Formula  Symmetry  Method  Result
C12H12AgCuN3O7  P-1  r2SCAN+rVV10 shifted to the HSE06 gap  RI at 589 nm (vibration direction 34° from b) 1.55; refractive index for 589 nm light polarised at an angle of 29° to the a-axis 1.71; 589 nm refractive index for polarization 33° off the c-axis 1.94
Ti3Nb2B6  Cmmm  r²SCAN  elastic constant C44 218 GPa; elastic constant C55 250 GPa; elastic constant C66 221 GPa
ordered NaTaSe0.5S1.5  P3m1  r²SCAN  electric field gradient (EFG) V_zz at selenium nuclei 0.66 ×10²¹ V/m²; quadrupole asymmetry parameter for selenium 0.00
Fr2RbAmF6  R-3m  r²SCAN  opposite-spin valence band edge below the VBM 4.09 eV; conduction band edge splitting ΔE_c between spin channels 1.42 eV
K2TlPu3O12  R-3m  r²SCAN  mean atomic volume 17.3 A^3/atom
NaAg2AcCl6  R3  r2SCAN+rVV10 shifted to the HSE06 gap  n_∞ 1.80; electronic dielectric constant 3.24; real refractive index (589 nm) 1.83; birefringence Δn at long wavelengths 0.005; birefringence Δn at 589 nm 0.004; V_d 36
VMoRh6  P-6m2  r²SCAN  distance between the nearest molybdenum and rhodium atoms 2.66 Å; distance between the nearest vanadium and rhodium atoms 2.66 Å
VCo2Cu  Fm-3m  r²SCAN  avg. spin mag. moment per Co (own + induced) 0.95 Bohr magnetons
NiRh2Te4  C2/m  r²SCAN  per-atom electron population of the occupied Te(5p) states 4.1; mean energy of the filled tellurium 5p states measured from the Fermi level -3.93 eV
Pd2CuAu  Fm-3m  HSE  calculated energy band gap 0.00 eV
HfVSe4  C2/m  r2SCAN+rVV10  mean atomic volume 22.9 A^3/atom
Cs2CaCd2Se4  C2/m  r2SCAN+rVV10 shifted to the HSE06 gap  calculated absorption onset energy minus bandgap 0.13 eV; direct-transition absorption onset at α = 10 × 10⁴ cm⁻¹ 3.99 eV; α_dir(589 nm) 0.00 per μm; ideal solar cell efficiency for a 0.5 μm thick absorber with direct absorption only 9.7 %
C12H14O2  P-1  r2SCAN+rVV10  distance between the nearest carbon and hydrogen atoms 1.08 Å; distance between the nearest carbon and oxygen atoms 1.21 Å; minimum C–C interatomic distance 1.32 Å
TiVCu4Zn2  P4/mmm  r²SCAN  mean net atomic charge of Ti from Bader analysis 1.37 e; mean net atomic charge of V from Bader analysis 1.03 e; mean net atomic charge of Cu from Bader analysis -0.58 e; mean net atomic charge of Zn from Bader analysis -0.05 e
Hf3Pt2Si3  Cmcm  r²SCAN  real permittivity ε′ at 633 nm 6.6; optical dielectric constant (imaginary part, 633 nm) 19
Sc5NpN6  C2/m  r²SCAN  Fermi-level DOS projected onto Sc 3d orbitals (per eV per Sc atom) 0.25; Fermi-level DOS projected onto Np 6d orbitals (per eV per Np atom) 0.16; Fermi-level DOS projected onto Np 5f orbitals (per eV per Np atom) 0.51; Fermi-level DOS projected onto N 2p orbitals (per eV per N atom) 0.031
Ac2GaAlO6  Fm-3m  r2SCAN shifted to the HSE06 gap  n_∞ 2.01; electronic dielectric constant 4.04; real refractive index (589 nm) 2.04; V_d 55; direct-transition absorption onset at α = 1 × 10⁴ cm⁻¹ 6.10 eV; calculated absorption onset energy minus bandgap 0.55 eV
Sn2P5O15  Pc  r2SCAN shifted to the HSE06 gap  calculated absorption onset energy minus bandgap 0.00 eV; direct-transition absorption onset at α = 10 × 10⁴ cm⁻¹ 5.61 eV; α_dir(589 nm) 0.00 per μm; ideal solar cell efficiency for a 0.5 μm thick absorber with direct absorption only 12.8 %
GdCBr  C2/m  r2SCAN+rVV10  Fermi-level DOS projected onto Gd 5d orbitals (per eV per Gd atom) 0.47; Fermi-level DOS projected onto Gd 4f orbitals (per eV per Gd atom) 0.067; Fermi-level DOS projected onto C 2p orbitals (per eV per C atom) 0.24; Fermi-level DOS projected onto Br 4p orbitals (per eV per Br atom) 0.040
BaSrCaMg  P4mm  r²SCAN  shear modulus of elasticity 7.5 GPa; E 19.4 GPa; negative ratio of transverse to axial strain 0.29; density 2.62 g/cm^3; bulk modulus 15.1 GPa; Ranganathan–Ostoja-Starzewski anisotropy index 5.7
Fe4Rh2GaSi  P-4m2  r²SCAN  wavelength at the reflectance minimum 440 nm; reflectance at the dip 45 %
TlEuI3  Cmcm  r2SCAN+rVV10  per-atom electron population of the occupied I(5p) states 5.3; DOS-weighted average of E − E_VBM over occupied I 5p states -3.67 eV
SrPd5As2  Immm  r²SCAN  450 nm reflectance 45 %; 550 nm reflectance 48 %; 633 nm reflectance 49 %; 650 nm reflectance 49 %
MoBr2Cl  Pmmn  r2SCAN+U+rVV10  Bader volume averaged over Mo sites 14.6 Å3; Bader volume averaged over Br sites 34.5 Å3; Bader volume averaged over Cl sites 30.0 Å3
Ba2OF2  P42/mcm  r²SCAN  elastic constant C11 54.6 GPa; elastic constant C12 19.5 GPa; elastic constant C13 17.2 GPa; elastic constant C33 76.7 GPa; elastic constant C44 7.4 GPa; elastic constant C66 12.3 GPa
Cs2K2RuO4  C2/m  HSE  calculated energy band gap 1.97 eV
ordered K0.5Li0.5ZnCl3  C2/c  r2SCAN+rVV10  m_e* 0.54 m_0
KTaS4  C2/c  r2SCAN+rVV10 shifted to the HSE06 gap  calculated absorption onset energy minus bandgap 0.19 eV; direct-transition absorption onset at α = 10 × 10⁴ cm⁻¹ 2.21 eV; α_dir(589 nm) 6.0 per μm; ideal solar cell efficiency for a 0.5 μm thick absorber with direct absorption only 22.5 %
LaZnFe2O6  Pm  r2SCAN+U  E_above_hull 122 meV atom⁻¹; density 6.09 g/cm^3
ZrNb3(PO4)6  R3  HSE  calculated minimum direct band gap 0.93 eV
Ti3Ru4In  R-3m  r²SCAN  Bader volume averaged over Ti sites 9.2 Å3; Bader volume averaged over Ru sites 19.1 Å3; Bader volume averaged over In sites 15.0 Å3
Cs2PtI2Cl4  I4/mmm  r2SCAN+rVV10 shifted to the HSE06 gap  direct-transition absorption onset at α = 10 × 10⁴ cm⁻¹ 0.82 eV; ideal solar cell efficiency for a 0.5 μm thick absorber with direct absorption only 16.6 %